Simulation summary

With r2SCAN+rVV10 shifted to the HSE06 gap, we obtain for C8H8AgN3O3 (P-1) a RI at 589 nm (vibration direction 3° from a) of 1.60, a refractive index n for 589 nm light polarised at 25° to the c axis of 1.94 and a n(589 nm) at 36° from the b axis of 2.04.
With r2SCAN+rVV10, we obtain for Rb2GeTeSe2 (C2/m) a mh* (∥ b) of 0.84 m₀, a c-axis hole effective mass of 1.3 m₀ and a mh* normal to the bc plane of 2.8 m₀.
With r²SCAN, we obtain for TiTaAu4 (P4/mmm) a Ti–Au nearest-neighbor distance of 2.80 Å and a Ta–Au nearest-neighbor distance of 2.85 Å.
With r2SCAN shifted to the HSE06 gap, we obtain for ordered Mg2Sn0.5Si0.5 (R-3m) a zero-frequency electronic refractive index of 3.79, a high-frequency dielectric constant of 14.4, a n at 589 nm of 5.27, a zero-frequency electronic birefringence Δn(0) of 0.022, a birefringence Δn at 589 nm of 0.183 and an E_onset (direct absorption, α = 1/μm) of 1.53 eV.
Calculations on VPd9Bi2 (P4/mmm) with r²SCAN yield a DOS at the Fermi level of 0.67 per eV per atom.
Calculations on BiInO3 (Pna21) with r²SCAN yield an elastic constant C44 of 54.4 GPa, an elastic constant C55 of 62.8 GPa and an elastic constant C66 of 54.1 GPa.
With r2SCAN shifted to the HSE06 gap, we obtain for LiNbO2F2 (P21/c) an E_onset (direct absorption, α = 1/μm) of 5.18 eV, a calculated absorption onset energy minus bandgap of 0.09 eV, an E_onset (direct absorption, α = 10/μm) of 5.22 eV, an α at 589 nm (direct transitions only) of 0.00 per μm and a photovoltaic efficiency limit of a 0.5 μm film from direct optical transitions of 0.0 %.
Calculations on C9H13N3O5 (P21) with r2SCAN+rVV10 yield a H–O nearest-neighbor distance of 0.99 Å, a C–H nearest-neighbor distance of 1.08 Å, a shortest N–N bond length of 1.31 Å, a C–N nearest-neighbor distance of 1.35 Å and a C–O nearest-neighbor distance of 1.40 Å.